Computed values

clean (110) surface of RuAl, surface Al atom (bonded to 6 Ru and 3 Al, and to Ru of the adsorbate; 0.2 Å below the adsorbate-free surface's top heavy atom; one of 2 alike) beside intact adsorbed (benzene)(1,3-cyclohexadiene)ruthenium, surface coverage 1.00 nm⁻²
functional: RPBE ΔSCF on r2SCAN+rVV10 geometries
remark: its lab check passed, but had no case like this; partly dissociated, with a bond stretched by over 18%; its calibration, in a metal, may not carry over; at best metastable, as a reacted form is lower
BE(Al 2p3/2) relative to the Fermi edge with single-line experimental calibration: 71.62 eV

distorted cubic TaN(100) without adsorbates, Al atom (bonded to 2 C and Cl, and to N of the surface) of intact adsorbed AlMe2Cl, surface coverage 0.65 nm⁻²
functional: RPBE ΔSCF on r2SCAN+rVV10 geometries
remark: its lab check passed, but had no case like this; the thin slab distorts; the surface is metastable, as it has a lower form; the slab is probably too thin, so it may be 0.4 eV off; its calibration, in a metal, may not carry over
BE(Al 2p3/2) relative to the Fermi edge with single-line experimental calibration: 74.16 eV

clean α-Al2O3(0001), surface Al atom (bonded to 3 O, and to Cl of the adsorbate; 0.4 Å above the adsorbate-free surface's top heavy atom; Al-O 1.72 to 1.75 Å, Al-adsorbate Cl 2.28 Å; one of 3 alike) beside the adsorbed product of the step SiCl3* → SiCl2* + Cl* (earlier: Si2Cl6 dissociates at its bond to SiCl3; SiCl3 = trichlorosilyl), surface coverage 0.73 nm⁻²
functional: HSE06 ΔSCF on r2SCAN+rVV10 geometries
remark: its lab check passed, but had no case like this; its calibration, in a metal, may not carry over; the product may have lower forms
Al 2p3/2 binding energy (referenced to the vacuum level of the adsorbate-free surface, calibrated to one measured line): 78.37 eV

clean (10-10) surface of AlN, surface Al atom (bonded to H and 3 N; 0.1 Å below the adsorbate-free surface's top heavy atom) beside intact adsorbed SiH3(NMe2), surface coverage 1.08 nm⁻²
functional: HSE06 ΔSCF on r2SCAN+rVV10 geometries
remark: its lab check passed, but had no case like this; its calibration, in a metal, may not carry over; at best metastable, as a reacted form is lower
Al 2p3/2 binding energy (referenced to the vacuum level of the adsorbate-free surface, calibrated to one measured line): 77.29 eV

clean Rh(111) surface, Al atom (bonded to N, and to 3 Rh of the surface) of intact adsorbed AlH3(NMe3), surface coverage 1.01 nm⁻²
functional: PBEsol ΔSCF on r2SCAN+rVV10 geometries
remark: its lab check passed, but had no case like this; partly dissociated, with a bond stretched by over 18%; its calibration, in a metal, may not carry over
BE(Al 2p3/2) relative to the Fermi edge with single-line experimental calibration: 73.23 eV

clean Al(111) surface, surface Al atom (bonded to 9 Al, and to O of the adsorbate; 0.2 Å above the adsorbate-free surface's top heavy atom) beside the adsorbed product of the step AlMe2(OiPr) → AlMe(OiPr)* + Me*, surface coverage 0.91 nm⁻²
functional: RPBE ΔSCF on r2SCAN+rVV10 geometries
remark: its lab check passed, but had no case like this; the product may have lower forms
BE(Al 2p3/2) relative to the Fermi edge with single-line experimental calibration: 73.17 eV
XPS chemical shift of Al 2p3/2 from the substrate component: 0.53 eV

bare Ag(111), Al atom (in C2H6Al; bonded to 2 C, and to 3 Ag of the surface) of the adsorbed product of the step AlMe3 → AlMe2* + Me*, coverage 0.87 per nm²
functional: PBEsol ΔSCF on r2SCAN+rVV10 geometries
remark: its lab check passed, but had no case like this; its calibration, in a metal, may not carry over; the product may have lower forms
BE(Al 2p3/2) relative to the Fermi edge with single-line experimental calibration: 72.78 eV

bare Cu(111), Al atom (in AlCl2; bonded to 2 Cl, and to 3 Cu of the surface) of the adsorbed product of the step AlCl3 → AlCl2* + Cl*, coverage 1.14 per nm²
functional: PBEsol ΔSCF on r2SCAN+rVV10 geometries
remark: its lab check passed, but had no case like this; its calibration, in a metal, may not carry over; the product may have lower forms
BE(Al 2p3/2) relative to the Fermi edge with single-line experimental calibration: 73.52 eV

amorphous Si3N4 slab with 4.3 F/nm² and 4.3 NH/nm² on its surface, Al atom (bonded to 3 C, and to N of the surface) of intact adsorbed AlMe3, surface coverage 0.86 nm⁻²
functional: r2SCAN ΔSCF on r2SCAN+rVV10 geometries
remark: its lab check passed, but had no case like this; one small patch, and a learned potential made the glass; the surface is metastable, as it has a lower form; its calibration, in a metal, may not carry over
Al 2p3/2 binding energy (referenced to the vacuum level of the adsorbate-free surface, calibrated to one measured line): 76.75 eV

clean anatase TiO2(101), Al atom (in CH3Al; bonded to C, and to 3 O of the surface) of the adsorbed product of the step AlMe2* → AlMe* + Me* (earlier: AlMe3 monomer dissociates at its bond to Me), surface coverage 0.86 nm⁻²
functional: r2SCAN ΔSCF on r2SCAN+rVV10 geometries
remark: its lab check passed, but had no case like this; its calibration, in a metal, may not carry over; the product may have lower forms
Al 2p3/2 binding energy (referenced to the vacuum level of the adsorbate-free surface, calibrated to one measured line): 79.21 eV

clean NiSi(010) slab (Miller indices referred to the Pnma cell with b shortest), Al atom (bonded to C and 2 Cl, and to Si of the surface) of intact adsorbed AlMeCl2, surface coverage 0.89 nm⁻²
functional: PBEsol ΔSCF on r2SCAN+rVV10 geometries
remark: its lab check passed, but had no case like this; the thin slab distorts; the surface is metastable, as it has a lower form; its calibration, in a metal, may not carry over; at best metastable, as a reacted form is lower
BE(Al 2p3/2) relative to the Fermi edge with single-line experimental calibration: 73.45 eV

hydroxylated hexagonal La2O3(0001), with 10.0 OH per nm², Al atom (in AlCl; bonded to Cl, and to 3 O of the surface) of the adsorbed product of the step O-H* + O-AlMeCl* → (O)2AlCl* + CH4 (earlier: AlMe2Cl monomer binds at O-H and loses Me as CH4), coverage 0.83 per nm²
functional: PBEsol ΔSCF on r2SCAN+rVV10 geometries
remark: its lab check passed, but had no case like this; one of several forms of this termination; the surface is metastable, as it has a lower form; its calibration, in a metal, may not carry over; the product may have lower forms; a little less sure, as it converged slowly
Al 2p3/2 binding energy (referenced to the vacuum level of the adsorbate-free surface, calibrated to one measured line): 76.54 eV

clean Ru(0001) surface, Al atom (bonded to C and 2 Cl, and to 3 Ru of the surface) of intact adsorbed AlMeCl2, surface coverage 0.99 nm⁻²
functional: PBEsol ΔSCF on r2SCAN+rVV10 geometries
remark: its lab check passed, but had no case like this; its calibration, in a metal, may not carry over; at best metastable, as a reacted form is lower
BE(Al 2p3/2) relative to the Fermi edge with single-line experimental calibration: 73.00 eV

fluorinated monoclinic HfO2(-111) surface (18.3 F/nm²), Al atom (in CH3Al; bonded to C, and to 3 F of the surface) of reacted AlHMe2 (split into CH3Al (on F) and CH4 (with no bond to the surface)), surface coverage 0.76 nm⁻²
functional: PBEsol ΔSCF on r2SCAN+rVV10 geometries
remark: its lab check passed, but had no case like this; the surface is metastable, as it has a lower form; its calibration, in a metal, may not carry over; other products may be lower
Al 2p3/2 binding energy (referenced to the vacuum level of the adsorbate-free surface, calibrated to one measured line): 82.18 eV

clean Co(0001) surface, Al atom (bonded to 4 Co of the surface) of the adsorbed product of the step AlMe* → Al* + Me* (earlier: AlMe3 monomer dissociates at its bond to Me, then the fragment gives Me to the face), surface coverage 1.19 nm⁻²
functional: PBEsol ΔSCF on r2SCAN+rVV10 geometries
remark: its lab check passed, but had no case like this; its calibration, in a metal, may not carry over; the product may have lower forms
BE(Al 2p3/2) relative to the Fermi edge with single-line experimental calibration: 72.36 eV

hydroxylated β-Ga2O3(010), with 5.8 terminal OH and 5.8 bridging OH per nm², Al atom (in AlCl2; bonded to 2 Cl, and to 3 O of the surface) of the adsorbed product of the step O-H* + AlCl3 → O-AlCl2* + HCl, coverage 0.73 per nm²
functional: HSE06 ΔSCF on r2SCAN+rVV10 geometries
remark: its lab check passed, but had no case like this; its calibration, in a metal, may not carry over; the product may have lower forms
Al 2p3/2 binding energy (referenced to the vacuum level of the adsorbate-free surface, calibrated to one measured line): 79.83 eV